Computed values

Calculations on the insertion reaction SiF4 + SiHCl → SiHClFSiF3 in the gas phase with r²SCAN-D4//ωB97X-D3(BJ) (remark: the same calculation in ωB97M-V missed its lab check on activation energies) yield an activation enthalpy at 298 K relative to the separated reactants on the singlet surface of 15.3 kJ/mol.
With PBE0-D3(BJ)//ωB97X-D3(BJ), we obtain for the gas-phase addition WO2Cl2 + HBr → WO(OH)BrCl2 (remark: not checked against measurements; part of the path wasn't followed, so the barrier may be higher) an activation enthalpy at 298 K relative to the separated reactants on the singlet surface of 23.1 kJ/mol.
Calculations on the gas-phase reaction Ru(tmm)(CO)2 + HOSiH2OSiH2OH → RuH(OSiH2OSiH2OH)(tmm)(CO)2 (second reactant: a molecular model of a pair of neighbouring silanols; surface modeled: silica; tmm: trimethylenemethane) with r²SCAN-D4//ωB97X-D3(BJ) (remark: not checked against measurements; a proton relay through the neighboring OH wasn't searched, and can be far lower) yield a ΔH‡ (298 K, triplet path, vs. separated reactants) of 159.9 kJ/mol.
Calculations on the gas-phase proton-transfer reaction RuOF4 + HI → RuOF3I + HF with PW6B95-D3(BJ)//ωB97X-D3(BJ) (remark: the same calculation in ωB97M-V missed its lab check on activation energies; part of the path wasn't followed, so the barrier may be higher) yield an activation enthalpy at 298 K relative to the separated reactants on the singlet surface of 38.4 kJ/mol.
Calculations on the gas-phase proton-transfer reaction BCl(CH3)2 + HCl → BCl2CH3 + CH4 with PW6B95-D3(BJ)//ωB97X-D3(BJ) (remark: the same calculation in ωB97M-V missed its lab check on activation energies) yield an activation enthalpy at 298 K relative to the separated reactants on the singlet surface of 100.5 kJ/mol.
Calculations on the gas-phase proton-transfer reaction SiF2I2 + HI → SiFI3 + HF with PBE0-D3(BJ)//ωB97X-D3(BJ) (remark: the same calculation in ωB97M-V missed its lab check on activation energies) yield an activation enthalpy at 298 K relative to the separated reactants on the singlet surface of 154.0 kJ/mol.
Calculations on the gas-phase ligand exchange MoH2(EtCp)2 + Zn(C2H5)2 → MoH(C2H5)(EtCp)2 + ZnH(C2H5) with PW6B95-D3(BJ)//ωB97X-D3(BJ) (remark: not checked against measurements) yield an activation enthalpy at 298 K relative to the separated reactants on the singlet surface of 173.8 kJ/mol.
With ωB97M-V//ωB97X-D3(BJ), we obtain for the gas-phase abstraction Rh(MeCp)(chd) + CH3 → Rh(cyclo[C(CH2)CHCHCHCH])(chd) + CH4 (chd: 1,3-cyclohexadiene) (remark: this method missed its lab check on activation energies) an enthalpy of activation at 298 K (doublet pathway, from separated reactants) of 44.4 kJ/mol.
Calculations on CuH(acac)(OH) formation from Cu(acac) and H2O via gas-phase oxidative addition (acac: acetylacetonate) with r²SCAN-D4//ωB97X-D3(BJ) (remark: the same calculation in ωB97M-V missed its lab check on activation energies) yield an activation enthalpy at 298 K relative to the separated reactants on the singlet surface of 30.5 kJ/mol.
Calculations on the gas-phase silylation Sc(Me-amd)3 + SiH4 → Sc(Me-amd)2(SiH3) + HMe-amd (HMe-amd: N,N'-dimethylacetamidine, Me-amd: N,N'-dimethylacetamidinate) with r²SCAN-D4//ωB97X-D3(BJ) (remark: not checked against measurements; the saddle lies below the separated products) yield an activation enthalpy at 298 K relative to the separated reactants on the singlet surface of 80.1 kJ/mol.
Calculations on the abstraction reaction Ga(C2H5)3 + CF3 → Ga(C2H4)(C2H5)2 + CHF3 in the gas phase with PW6B95-D3(BJ)//ωB97X-D3(BJ) (remark: the same calculation in ωB97M-V missed its lab check on activation energies) yield an enthalpy of activation at 298 K (doublet pathway, from separated reactants) of 15.2 kJ/mol.
With PBE0-D3(BJ)//ωB97X-D3(BJ), we obtain for the gas-phase ligand exchange TiF4 + BBr3 → TiBrF3 + BBr2F (remark: not checked against measurements) an activation enthalpy at 298 K relative to the separated reactants on the singlet surface of 19.9 kJ/mol.
Calculations on WOF4(g) + CH3CH(CH3)OH(g) → WO(CH3CH(CH3)O)F3(g) + HF(g) with r²SCAN-D4//ωB97X-D3(BJ) (remark: the same calculation in ωB97M-V missed its lab check on activation energies; the saddle lies below the separated products) yield an activation enthalpy at 298 K relative to the separated reactants on the singlet surface of -16.5 kJ/mol.
With PBE0-D3(BJ)//ωB97X-D3(BJ), we obtain for the gas-phase oxidative addition Rh(hfac)(CO)2 + NH3 → RhH(hfac)(NH2)(CO)2 (hfac: hexafluoroacetylacetonate) (remark: the same calculation in ωB97M-V missed its lab check on activation energies) an activation enthalpy at 298 K relative to the separated reactants on the singlet surface of 162.6 kJ/mol.
With PBE0-D3(BJ)//ωB97X-D3(BJ), we obtain for the gas-phase protolysis WH3Cl3 + H2 → WH4Cl2 + HCl (remark: the same calculation in ωB97M-V missed its lab check on activation energies; a lower saddle may exist) an activation enthalpy at 298 K relative to the separated reactants on the singlet surface of 116.6 kJ/mol.
With r²SCAN-D4//ωB97X-D3(BJ), we obtain for the gas-phase abstraction Cu(P(CH3)3)(acac) + O → Cu(P(CH2)(CH3)2)(acac) + OH (acac: acetylacetonate) (remark: the same calculation in ωB97M-V missed its lab check on activation energies; the saddle lies below the separated products) a ΔH‡ (298 K, triplet path, vs. separated reactants) of -168.4 kJ/mol.
Calculations on the gas-phase protolysis Ta(CH3O)Cl4 + CH3OH → Ta(CH3O)2Cl3 + HCl with CCSD(T)//ωB97X-D3(BJ) (remark: the same calculation in ωB97M-V missed its lab check on activation energies; its basis overbinds saddles with such heavy atoms, so the barrier is probably too low) yield an activation enthalpy at 298 K relative to the separated reactants on the singlet surface of -17.9 kJ/mol.
Calculations on the gas-phase protolysis MoO2(acac)2 + N2H4 → MoO2(NH2NH)(acac) + Hacac (Hacac: acetylacetone (enol), acac: acetylacetonate) with PBE0-D3(BJ)//ωB97X-D3(BJ) (remark: the same calculation in ωB97M-V missed its lab check on activation energies; the saddle lies below the separated products) yield an activation enthalpy at 298 K relative to the separated reactants on the singlet surface of 5.3 kJ/mol.
Calculations on the abstraction reaction Si(OCH3)4 + OH → Si(OCH2)(OCH3)3 + H2O in the gas phase with ωB97M-V//ωB97X-D3(BJ) (remark: this method missed its lab check on activation energies) yield an enthalpy of activation at 298 K (doublet pathway, from separated reactants) of -15.4 kJ/mol.
With CCSD(T)//ωB97X-D3(BJ), we obtain for the gas-phase silylation reaction InF3 + SiHCl3 → In(SiCl3)F2 + HF (remark: not checked against measurements; its basis overbinds saddles with such heavy atoms, so the barrier is probably too low) an activation enthalpy at 298 K relative to the separated reactants on the singlet surface of 88.0 kJ/mol.
With PBE0-D3(BJ)//ωB97X-D3(BJ), we obtain for the abstraction reaction Si(OCH3)4 + NH2 → Si(OCH2)(OCH3)3 + NH3 in the gas phase (remark: the same calculation in ωB97M-V missed its lab check on activation energies) an enthalpy of activation at 298 K (doublet pathway, from separated reactants) of 6.5 kJ/mol.
With ωB97M-V//ωB97X-D3(BJ), we obtain for the metathesis reaction Al(CH3)2Cl + BBr3 → Al(CH3)BrCl + BBr2CH3 in the gas phase (remark: not checked against measurements) an activation enthalpy at 298 K relative to the separated reactants on the singlet surface of 9.7 kJ/mol.
Calculations on the abstraction reaction ScCl3 + GeH3 → ScCl2 + GeH3Cl in the gas phase with PW6B95-D3(BJ)//ωB97X-D3(BJ) (remark: the same calculation in ωB97M-V missed its lab check on activation energies; the saddle lies below the separated products) yield an enthalpy of activation at 298 K (doublet pathway, from separated reactants) of 1.4 kJ/mol.
Calculations on the gas-phase proton-transfer reaction SiH2I2 + (CH3)2NNH2 → SiHI2NHN(CH3)2 + H2 with ωB97M-V//ωB97X-D3(BJ) (remark: this method missed its lab check on activation energies) yield an activation enthalpy at 298 K relative to the separated reactants on the singlet surface of 135.6 kJ/mol.